| Crystal | Space group | experiment | Method | Result |
|---|---|---|---|---|
| KCuTe₂ | No. 129 | - | r²SCAN | crystallographic density Dx 5.02 g/cm^3; ΔE vs. competing phases 16 meV per atom; atomization energy per atom 2.89 eV per atom; D(EF) 0.40 per eV per atom |
| Nb₂AuAl₃ | No. 194 | - | r²SCAN | crystallographic density Dx 8.03 g/cm^3; ΔE vs. competing phases -84 meV per atom; atomization energy per atom 5.03 eV per atom; D(EF) 0.28 per eV per atom |
| rock salt YS | No. 225 | density = 4.95 g/cm³ (cubic, theoretical density) | r²SCAN | crystallographic density Dx 4.76 g/cm^3; ΔE vs. competing phases -27 meV per atom; D(EF) 0.45 per eV per atom |
| zinc blende ZnO | - | ZnO (P63mc): cohesive energy = 174 kcal/mol (four-coordinate structure); ZnO (zincite, P63mc): density = 5.68 g/cm³ (from specific gravity) | r²SCAN | crystallographic density Dx 5.73 g/cm^3; ΔE vs. competing phases 9 meV per atom; atomization energy per atom 3.78 eV per atom |
| imiterite (Ag₂HgS₂) | No. 14 | density = 7.85 g/cm³ (imiterite) | rev-vdW-DF2 | crystallographic density Dx 7.76 g/cm^3; ΔE vs. competing phases 8 meV per atom |
| Ag₂SiSe₃ | No. 36 | - | r²SCAN | crystallographic density Dx 5.38 g/cm^3; ΔE vs. competing phases 33 meV per atom; atomization energy per atom 3.32 eV per atom |
| Ca₂WO₅ | No. 14 | - | r²SCAN+rVV10 | crystallographic density Dx 5.63 g/cm^3; ΔE vs. competing phases 35 meV per atom; atomization energy per atom 6.38 eV per atom |
| Mg₈Pb | No. 139 | - | vdW-DF3-opt2 | crystallographic density Dx 3.18 g/cm^3; ΔE vs. competing phases 6 meV per atom; D(EF) 0.41 per eV per atom |
| ZrAl₃C₃ | No. 194 | - | r²SCAN | crystallographic density Dx 4.24 g/cm^3; ΔE vs. competing phases 26 meV per atom; atomization energy per atom 6.06 eV per atom; D(EF) 0.13 per eV per atom |
| InSiS₃ | No. 162 | - | r²SCAN | crystallographic density Dx 3.46 g/cm^3; ΔE vs. competing phases 12 meV per atom; atomization energy per atom 3.90 eV per atom |
| Ti5Si3 | P63/mcm | density = 4.32 g/cm³ (hexagonal, X-ray density) | r²SCAN | crystallographic density Dx 4.38 g/cm^3; ΔE vs. competing phases -38 meV per atom; atomization energy per atom 5.47 eV per atom; D(EF) 0.49 per eV per atom |
| ScHf₂N₃ | No. 12 | - | r²SCAN+rVV10 | crystallographic density Dx 10.77 g/cm^3; ΔE vs. competing phases 1 meV per atom; atomization energy per atom 7.46 eV per atom; D(EF) 0.23 per eV per atom |
| Bi4MgSe7 | P-3m1 | - | r²SCAN+rVV10 | crystallographic density Dx 7.06 g/cm^3; atomization energy per atom 3.16 eV per atom |
| VSCl | No. 59 | - | r²SCAN | crystallographic density Dx 3.08 g/cm^3; atomization energy per atom 4.33 eV per atom |
| AgCuCdSiS₄ | No. 82 | - | r²SCAN | crystallographic density Dx 4.44 g/cm^3; ΔE vs. competing phases 11 meV per atom; atomization energy per atom 3.64 eV per atom |
| Ca₃MoN₄ | No. 31 | - | r²SCAN | crystallographic density Dx 3.46 g/cm^3; ΔE vs. competing phases -70 meV per atom; atomization energy per atom 5.09 eV per atom |
| TiSnO₄ | No. 65 | - | r²SCAN+U | crystallographic density Dx 5.66 g/cm^3; ΔE vs. competing phases 20 meV per atom |
| InGaSe3 | P61 | - | r²SCAN+rVV10 | crystallographic density Dx 5.27 g/cm^3; ΔE vs. competing phases -10 meV per atom; atomization energy per atom 3.45 eV per atom |
| α-Mg3Bi2 | P-3m1 | density = 5.945 g/cm³ (298 K) | r²SCAN | crystallographic density Dx 5.84 g/cm^3; ΔE vs. competing phases 7 meV per atom; atomization energy per atom 2.26 eV per atom |
| LiLa₂FeO₆ | No. 148 | - | r²SCAN | crystallographic density Dx 6.47 g/cm^3; atomization energy per atom 5.89 eV per atom |
| NdSc(PO4)2 | I-4m2 | - | HSE | crystallographic density Dx 4.41 g/cm^3; ΔE vs. competing phases 61 meV per atom |
| NaTa₃O₈ | No. 14 | - | r²SCAN | crystallographic density Dx 7.94 g/cm^3; ΔE vs. competing phases 0 meV per atom; atomization energy per atom 6.99 eV per atom |
| Sc2N | Fd-3m | - | r²SCAN | crystallographic density Dx 3.62 g/cm^3; ΔE vs. competing phases 46 meV per atom; atomization energy per atom 5.70 eV per atom; D(EF) 0.70 per eV per atom |
| Cu₂CdSiTe₂S₂ | No. 5 | - | r²SCAN | crystallographic density Dx 5.25 g/cm^3; ΔE vs. competing phases 58 meV per atom; atomization energy per atom 3.40 eV per atom |